Q: What does RPBE ΔSCF on r2SCAN+rVV10 geometries give for a surface Ta atom (bonded to 5 N, and to Cl and Ti of the adsorbate; 0.5 Å below the adsorbate-free surface's top heavy atom; one of 2 alike) beside intact adsorbed TiCl4 on adsorbate-free cubic-phase TaN(100) with structural distortion (coverage 0.65 × 10¹⁴ cm⁻²) (remark: its lab check passed, but had no case like this; the thin slab distorts; the surface is metastable, as it has a lower form; the slab is probably too thin, so it may be 0.4 eV off)?
A: The core-level Ta 4f7/2 binding-energy shift (relative to the substrate's own line) is -0.16 eV.